First-principles data

Q: What does LDA on r2SCAN+rVV10 geometries give for a free-standing (011) film of 8 cation layers cut from polar orthorhombic (Pca21) HfO2 (polar axis c, with 3 HF taken up on each face per 37 Å² cell) (remark: not checked against measurements; sensitive to the arrangement of H)?
A: The vacuum level offset ΔE_vac (positive polar face minus negative polar face) is -1.49 eV.